Simulation summary

monoclinic Sr2Lu6O11 (#12) / DFT (r2SCAN) / density 8.59 g/cm³ / energy above competing phases 52 meV/atom / cohesive energy 6.84 eV/atom
cubic AuCd (#199) / DFT (r2SCAN) / density 12.85 g/cm³ / energy above competing phases 64 meV/atom / cohesive energy 2.40 eV/atom / states at Fermi level 0.22 per eV per atom [expt.: AuCd (trigonal, P31m): density 14.02 g/cm³ (298 K, X-ray density, X-ray diffraction)]
NaB3O5 (C2/c) / r2SCAN+rVV10 / density 2.62 g/cm³ / energy above competing phases 15 meV/atom / cohesive energy 6.38 eV/atom [expt.: (Na2O)0.25(B2O3)0.75 (alloy, amorphous): density 2.266 g/cm³ (annealed glass, batch composition, Archimedes in kerosene)]
tetragonal TlLaO2Cl2 (#99) / r2SCAN+rVV10 / density 6.79 g/cm³ / energy above competing phases 121 meV/atom / cohesive energy 4.60 eV/atom
orthorhombic Sr2CoO4 (#40) / r2SCAN+U / density 4.55 g/cm³ / energy above competing phases 31 meV/atom
Ruddlesden–Popper Na2La2Ti3O10 / DFT (r2SCAN) / density 4.94 g/cm³ / energy above competing phases 0 meV/atom / cohesive energy 6.38 eV/atom
Li2ZrN2 (P-3m1) / DFT (PBE) / density 4.32 g/cm³ / energy above competing phases -155 meV/atom / cohesive energy 5.13 eV/atom
orthorhombic Mn2V2O7 (#43) / DFT (r2SCAN) / density 3.69 g/cm³ / energy above competing phases 19 meV/atom / cohesive energy 5.65 eV/atom [expt.: Mn2V2O7 (thortveitite type, C2/m): density 3.8 g/cm³ (X-ray)]